O2* → 2O* step on Rh(111) precovered with methylcyclopentadienyl (MeCp) at 1.9 per nm², slab area 1.57 × 10⁻¹⁴ cm² per cell by harmonic transition-state theory on RPBE//rev-vdW-DF2 => log₁₀ of the forward rate constant kf (s⁻¹) at 200 °C 12.1, log₁₀ of the forward rate constant kf (s⁻¹) at 300 °C 12.3, log₁₀ of the forward rate constant kf (s⁻¹) at 400 °C 12.4, base-10 logarithm of the per-site reverse rate constant in s⁻¹ at 300 °C and unit coverages -9.7
the reaction CH3CH2I* → CH2CH2I* + H* on Ru(0001) precovered with 1.3 dmbd per nm², 1.59 nm² cell, dmbd: 2,3-dimethylbutadiene by harmonic transition-state theory on RPBE//rev-vdW-DF2 (remark: may be too fast, as any rise to the separated fragments isn't counted; a reactant or product has no intact minimum; further bonds break past the saddle) => log₁₀ of the forward rate constant kf (s⁻¹) at 200 °C 11.7, log₁₀ of the forward rate constant kf (s⁻¹) at 300 °C 11.9, log₁₀ of the forward rate constant kf (s⁻¹) at 400 °C 12.1
cyclo[CH2CH2CH2CH2CH]* + * → cyclo[CH2CH2CH2CHCH]* + H* over Ir(100) by harmonic transition-state theory on rev-vdW-DF2 (remark: this method missed its lab check on barriers) => log₁₀ of the forward rate constant kf (s⁻¹) at 200 °C 11.2, log₁₀ of the forward rate constant kf (s⁻¹) at 300 °C 11.5, log₁₀ of the forward rate constant kf (s⁻¹) at 400 °C 11.7, base-10 logarithm of the per-site reverse rate constant in s⁻¹ at 300 °C and unit coverages 4.8
H2O* + O* → 2 OH* on Mo(110) with 8.0 O·nm⁻² preadsorbed, slab area 1.12 × 10⁻¹⁴ cm² per cell by harmonic transition-state theory on optB88-vdW//rev-vdW-DF2 (remark: the same calculation in rev-vdW-DF2 missed its lab check on clean surfaces' barriers; the layer rearranges into a higher form than its reference, and a lower one may exist) => lg(kf/s⁻¹) at 200 °C, site-normalised, unit coverages 8.2, lg(kf/s⁻¹) at 300 °C, site-normalised, unit coverages 9.0, lg(kf/s⁻¹) at 400 °C, site-normalised, unit coverages 9.5, base-10 logarithm of the per-site reverse rate constant in s⁻¹ at 300 °C and unit coverages 6.8